Calculated properties

According to PBEsol ΔSCF on r2SCAN+rVV10 geometries, a surface Ta atom (bonded to H and 10 Ta, and to C of the adsorbate; 0.1 Å above the adsorbate-free surface's top heavy atom; one of 2 alike) beside reacted C2H4 (split into C2H2 (on Ta) and 2 × H (on Ta)) on bare Ta(110) slab (adsorbate coverage of 0.81 per nm²) (remark: other products may be lower) has a Ta 4f7/2 binding energy (referenced to the Fermi level, calibrated to one measured line) of 22.13 eV and a Ta 4f7/2 BE shift from the substrate signal of 0.57 eV.